With r2SCAN, we obtain for MnAmOTe2 [#12] a mean net atomic charge of Mn from Bader analysis of 1.08 e, a mean net atomic charge of Am from Bader analysis of 1.71 e, a mean net atomic charge of O from Bader analysis of -1.32 e and a mean net atomic charge of Te from Bader analysis of -0.74 e.
Calculations on C4H4CuO6 [P21212] with HSE06 yield a calculated direct band gap of 4.06 eV.
With HSE06, we obtain for Co2Zn [I4/mmm] a calculated bandgap of 0.00 eV.
With r2SCAN, we obtain for β-Na3SbS4 a sulfur electric field gradient (EFG) asymmetry parameter of 0.00, a magnitude of e²qQ/h at the S site of 32.4 MHz and a highest S NQR frequency of 16.2 MHz.
Calculations on Sr2H3Br [#164] with r2SCAN yield a mean net atomic charge of Sr from Bader analysis of 1.51 e, a mean net atomic charge of H from Bader analysis of -0.73 e and a mean net atomic charge of Br from Bader analysis of -0.83 e.
With r2SCAN, we obtain for CrNi12Zn3 [#123] an EFG Vzz (Cr) of 0.34 ×10²¹ V/m², a chromium electric field gradient (EFG) asymmetry parameter of 0.00, a magnitude of e²qQ/h at the Cr site of 1.22 MHz and a highest Cr NQR frequency of 0.609 MHz.
Calculations on La2IrPdP2O2 [#115] with r2SCAN yield a reflectance (λ = 450 nm) of 31 %, a reflectance (λ = 550 nm) of 30 %, a reflectance (λ = 633 nm) of 20 % and a reflectance (λ = 650 nm) of 17 %.
Calculations on LaMg8Ni4 [I4/mmm] with r2SCAN yield a C_abs/V of a small sphere in water (400–700 nm) of 17 μm²/μm³ and a C_abs/V of a small sphere in water (700–1350 nm) of 5.2 μm²/μm³.
With r2SCAN, we obtain for Ti2TaRh3 [#10] a mean net atomic charge of Ti from Bader analysis of 1.44 e, a mean net atomic charge of Ta from Bader analysis of 1.01 e and a mean net atomic charge of Rh from Bader analysis of -1.30 e.
With r2SCAN+rVV10, we obtain for C8H14O4 [#14] a formation enthalpy of -0.48 eV/atom.
With r2SCAN, we obtain for ZrPtAl [#62] a density of electronic states at εF of 0.50 per eV per atom.
With r2SCAN, we obtain for ZrNbIr6 [#123] a C_abs/V of a small sphere in water (400–700 nm) of 6.5 μm²/μm³ and a C_abs/V of a small sphere in water (700–1350 nm) of 4.3 μm²/μm³.
Calculations on ThNi2Al3 [#191] with r2SCAN (remark: metallic, and in good metals electrons carry most of the heat) yield a K/G of 1.57, a vl of 5.79 km/s, a shear wave velocity of 3.39 km/s, a Debye-averaged speed of sound of 3.76 km/s, a Debye temperature (ΘD) of 441 K and a minimum lattice thermal conductivity κ_min of 1.1 W m-1 K-1. Measurements on ThNi2Al3 (P6/mmm) find a Debye temperature of 566.6 K (Haucke compound, polycrystal, calorimetric, under 2% second phase, low-temperature calorimetry).
With r2SCAN + SOC, we obtain for CuSnAsS4 [Imma] a valence-band spin splitting Δv of 0.00 meV, a VB spin-splitting coefficient α of 0.00 eV Å, a conduction band spin-splitting energy of 0.00 meV and a k-linear conduction-band spin-splitting coefficient of 0.00 eV Å.
With r2SCAN, we obtain for CaNiAsN [#129] a mean net atomic charge of Ca from Bader analysis of 1.50 e, a mean net atomic charge of Ni from Bader analysis of 0.03 e, a mean net atomic charge of As from Bader analysis of 0.15 e and a mean net atomic charge of N from Bader analysis of -1.68 e.
With r2SCAN+rVV10, we obtain for Ba3MnThS6 [#167] an EFG Vzz (Ba) of 5.35 ×10²¹ V/m², a barium electric field gradient (EFG) asymmetry parameter of 0.08, a magnitude of e²qQ/h at the Ba site of 30.5 MHz, a highest Ba NQR frequency of 15.3 MHz, an EFG Vzz (Mn) of -0.61 ×10²¹ V/m² and a manganese electric field gradient (EFG) asymmetry parameter of 0.01.